A neutral Pd-on-Sb antisite (4-fold site) in UPdSb2 (P4/nmm) (32-atom cell, from the pure elements) was studied in MACE-MPA-0 (machine-learned potential), where its formation energy equals 1.2 eV.

Within HSE06, neutral Ca_i in BaCa3Al8 (Cm) (36-atom cell, from the pure elements) (remark: doubtful: it includes the strain energy of another functional's geometry) is found to have a formation energy of 4.1 eV.